At the r²SCAN level, CuAl₅S₈ thiospinel shows an rms atomic displacement of copper per Cartesian direction at 0 K of 0.048 Å, an rms atomic displacement of aluminum per Cartesian direction at 0 K of 0.051 Å and an rms atomic displacement of sulfur per Cartesian direction at 0 K of 0.047 Å. At the r2SCAN+rVV10 level, ordered SrSe₀.₈S₀.₂ (space group I4/mmm, No. 139) shows an rms atomic displacement of strontium per Cartesian direction at 0 K of 0.043 Å, an rms atomic displacement of selenium per Cartesian direction at 0 K of 0.043 Å and an rms atomic displacement of sulfur per Cartesian direction at 0 K of 0.056 Å. At the r2SCAN+U level, CaMn(BO₃)₂ (space group R3̄, No. 148) shows an rms atomic displacement of calcium per Cartesian direction at 0 K of 0.048 Å, an rms atomic displacement of manganese per Cartesian direction at 0 K of 0.035 Å, an rms atomic displacement of boron per Cartesian direction at 0 K of 0.051 Å and an rms atomic displacement of oxygen per Cartesian direction at 0 K of 0.054 Å. At the r²SCAN level, YCuZnAs₂ (space group P3m1, No. 156) shows an rms atomic displacement of yttrium per Cartesian direction at 0 K of 0.040 Å, an rms atomic displacement of copper per Cartesian direction at 0 K of 0.053 Å, an rms atomic displacement of zinc per Cartesian direction at 0 K of 0.048 Å and an rms atomic displacement of arsenic per Cartesian direction at 0 K of 0.040 Å. According to r²SCAN, Ca₂PbO₄ (space group Pbam, No. 55) has an rms atomic displacement of calcium per Cartesian direction at 0 K of 0.046 Å, an rms atomic displacement of lead per Cartesian direction at 0 K of 0.028 Å and an rms atomic displacement of oxygen per Cartesian direction at 0 K of 0.057 Å. At the r²SCAN level, K₄Ru(NO₂)₆ (space group R3̄, No. 148) shows an rms atomic displacement of potassium per Cartesian direction at 0 K of 0.066 Å, an rms atomic displacement of ruthenium per Cartesian direction at 0 K of 0.038 Å, an rms atomic displacement of nitrogen per Cartesian direction at 0 K of 0.057 Å and an rms atomic displacement of oxygen per Cartesian direction at 0 K of 0.075 Å. At the r²SCAN level, HfTeO₅ (space group C2/c, No. 15) shows an rms atomic displacement of hafnium per Cartesian direction at 0 K of 0.027 Å, an rms atomic displacement of tellurium per Cartesian direction at 0 K of 0.026 Å and an rms atomic displacement of oxygen per Cartesian direction at 0 K of 0.057 Å. At the r2SCAN+rVV10 level, NaCeSe₂ (space group R3̄m, No. 166) shows an rms atomic displacement of sodium per Cartesian direction at 0 K of 0.075 Å, an rms atomic displacement of cerium per Cartesian direction at 0 K of 0.037 Å and an rms atomic displacement of selenium per Cartesian direction at 0 K of 0.044 Å. According to r2SCAN+U, Mn₂Ge₃O₈ (space group C2/m, No. 12) has an rms atomic displacement of manganese per Cartesian direction at 0 K of 0.042 Å, an rms atomic displacement of germanium per Cartesian direction at 0 K of 0.034 Å and an rms atomic displacement of oxygen per Cartesian direction at 0 K of 0.051 Å. At the r2SCAN+rVV10 level, KHg(CN)₂I (space group Cmcm, No. 63) shows an rms atomic displacement of potassium per Cartesian direction at 0 K of 0.073 Å, an rms atomic displacement of mercury per Cartesian direction at 0 K of 0.048 Å, an rms atomic displacement of carbon per Cartesian direction at 0 K of 0.075 Å, an rms atomic displacement of nitrogen per Cartesian direction at 0 K of 0.088 Å and an rms atomic displacement of iodine per Cartesian direction at 0 K of 0.051 Å. According to r²SCAN, chalcopyrite-type AgFeS₂ has an rms atomic displacement of silver per Cartesian direction at 0 K of 0.055 Å, an rms atomic displacement of iron per Cartesian direction at 0 K of 0.048 Å and an rms atomic displacement of sulfur per Cartesian direction at 0 K of 0.055 Å. At the r²SCAN level, K₃NaTh₂O₆ (space group C2/c, No. 15) shows an rms atomic displacement of potassium per Cartesian direction at 0 K of 0.061 Å, an rms atomic displacement of sodium per Cartesian direction at 0 K of 0.072 Å, an rms atomic displacement of thorium per Cartesian direction at 0 K of 0.029 Å and an rms atomic displacement of oxygen per Cartesian direction at 0 K of 0.062 Å. According to r2SCAN+U, CaTaWO₆ (space group P4₂nm, No. 102) has an rms atomic displacement of calcium per Cartesian direction at 0 K of 0.046 Å, an rms atomic displacement of tantalum per Cartesian direction at 0 K of 0.028 Å, an rms atomic displacement of tungsten per Cartesian direction at 0 K of 0.026 Å and an rms atomic displacement of oxygen per Cartesian direction at 0 K of 0.056 Å. According to r²SCAN, Sc₃MgO (space group Pm3̄m, No. 221) has an rms atomic displacement of scandium per Cartesian direction at 0 K of 0.046 Å, an rms atomic displacement of magnesium per Cartesian direction at 0 K of 0.054 Å and an rms atomic displacement of oxygen per Cartesian direction at 0 K of 0.057 Å. According to r2SCAN+rVV10, RbCeTe₂ (space group R3̄m, No. 166) has an rms atomic displacement of rubidium per Cartesian direction at 0 K of 0.054 Å, an rms atomic displacement of cerium per Cartesian direction at 0 K of 0.039 Å and an rms atomic displacement of tellurium per Cartesian direction at 0 K of 0.042 Å. According to r²SCAN, PrSF (space group P4/nmm, No. 129) has an rms atomic displacement of praseodymium per Cartesian direction at 0 K of 0.033 Å, an rms atomic displacement of sulfur per Cartesian direction at 0 K of 0.049 Å and an rms atomic displacement of fluorine per Cartesian direction at 0 K of 0.060 Å. At the r²SCAN level, ABW-type LiZnPO₄·H₂O shows an rms atomic displacement of lithium per Cartesian direction at 0 K of 0.083 Å, an rms atomic displacement of zinc per Cartesian direction at 0 K of 0.046 Å, an rms atomic displacement of hydrogen per Cartesian direction at 0 K of 0.168 Å, an rms atomic displacement of phosphorus per Cartesian direction at 0 K of 0.043 Å and an rms atomic displacement of oxygen per Cartesian direction at 0 K of 0.067 Å. At the r²SCAN level, YSc2N3 (space group P-3m1) shows an rms atomic displacement of yttrium per Cartesian direction at 0 K of 0.032 Å, an rms atomic displacement of scandium per Cartesian direction at 0 K of 0.040 Å and an rms atomic displacement of nitrogen per Cartesian direction at 0 K of 0.054 Å. At the r2SCAN+U level, KGe₂V₃O₉ (space group P6₃/mmc, No. 194) shows an rms atomic displacement of potassium per Cartesian direction at 0 K of 0.069 Å, an rms atomic displacement of germanium per Cartesian direction at 0 K of 0.034 Å, an rms atomic displacement of vanadium per Cartesian direction at 0 K of 0.039 Å and an rms atomic displacement of oxygen per Cartesian direction at 0 K of 0.059 Å. According to r²SCAN, KH₃F₄ (space group R3̄c, No. 167) has an rms atomic displacement of potassium per Cartesian direction at 0 K of 0.067 Å, an rms atomic displacement of hydrogen per Cartesian direction at 0 K of 0.134 Å and an rms atomic displacement of fluorine per Cartesian direction at 0 K of 0.086 Å. At the r2SCAN+rVV10 level, ordered Hf₀.₂₅Zr₀.₇₅S₂ (space group R3̄m, No. 166) shows an rms atomic displacement of hafnium per Cartesian direction at 0 K of 0.036 Å, an rms atomic displacement of zirconium per Cartesian direction at 0 K of 0.043 Å and an rms atomic displacement of sulfur per Cartesian direction at 0 K of 0.051 Å. According to r²SCAN, Gd₃NiAlS₇ (space group P6₃, No. 173) has an rms atomic displacement of gadolinium per Cartesian direction at 0 K of 0.036 Å, an rms atomic displacement of nickel per Cartesian direction at 0 K of 0.046 Å, an rms atomic displacement of aluminum per Cartesian direction at 0 K of 0.050 Å and an rms atomic displacement of sulfur per Cartesian direction at 0 K of 0.051 Å. According to r2SCAN+rVV10, beta-CuI (space group P6₃mc, No. 186) has an rms atomic displacement of copper per Cartesian direction at 0 K of 0.057 Å and an rms atomic displacement of iodine per Cartesian direction at 0 K of 0.042 Å. At the r²SCAN level, NaScGe₂O₆ pyroxene shows an rms atomic displacement of sodium per Cartesian direction at 0 K of 0.070 Å, an rms atomic displacement of scandium per Cartesian direction at 0 K of 0.041 Å, an rms atomic displacement of germanium per Cartesian direction at 0 K of 0.036 Å and an rms atomic displacement of oxygen per Cartesian direction at 0 K of 0.059 Å.